Calculated properties

At the r2SCAN+rVV10 level, the reaction O-[C4H12NSi]* + MoCl5 → O-MoCl4* + [C4H12NSi]Cl at a full inhibitor layer of bis(dimethylamino)dimethylsilane (bound by SiMe2(NMe2)2 + H* → SiC4H12N* + C2H7N; 1.7 per nm²), less one molecule per cell, on amorphous HfO₂ surface bearing 6.7 OH groups per nm² (surface cell area 1.19 nm²) (remark: one patch of a glass that a learned potential made) shows a reacting Si–Cl bond distance at the saddle point of 2.32 Å, a reacting Mo–O bond distance at the saddle point of 1.86 Å, a reacting Si–O bond distance at the saddle point of 1.90 Å and a reacting Mo–Cl bond distance at the saddle point of 2.53 Å.